Calculated properties

formula, system, method, shortest bond length from Zn to the ligand's phosphoryl O [Å], longest bond length from Zn to the ligand's phosphoryl O [Å], minimum Zn–O(H2O) bond distance [angstrom], largest Zn–Ow bond distance [angstrom]
[Zn(C₂H₄O₇P₂)(H₂O)₃]2- (solvent: water), "distorted trigonal bipyramidal, singlet, ligand bound by 2 phosphoryl O, protonated at alcohol O; ligand, in any protonation state: 1-hydroxyethane-1,1-diphosphonate", B3LYP-D4/C-PCM with no outer waters, 1.993, 1.998, 2.077, 2.155
[Zn(H₂P₂O₇)(H₂O)₄](aq), "octahedral, singlet, ligand bound by 2 phosphoryl O, protonated at phosphoryl O ×2; ligand, in any protonation state: pyrophosphate", B3LYP-D4/C-PCM with no outer waters, 2.063, 2.098, 2.139, 2.174